When CSi5 in P-6m2 (+0.5% biaxial strain in the (0001) plane) is calculated with DFT (r2SCAN), the out-of-plane strain ε_⊥ for the (0001) orientation is -0.151 %.

We ran DFT (PBEsol) on Fe1 Ir3 Sn4 in R3, no. 146 (+0.8% biaxial strain parallel to (0001)) (remark: not the ground state) and found that its out-of-plane strain ε_⊥ for the (0001) orientation is -1.278 %.

We ran DFT (PBE) on Al2 C6 Cr3 Ta5 in P3m1, no. 156 (-1.5% biaxial strain parallel to (0001)) and found that its out-of-plane strain ε_⊥ for the (0001) orientation is 1.331 %.

We ran DFT (PBEsol) on Co3 Ge1 Ru1 Si3 in R3, no. 146 (-0.75% biaxial strain parallel to (0001)) (remark: doubtful) and found that its out-of-plane strain ε_⊥ for the (0001) orientation is 0.633 %.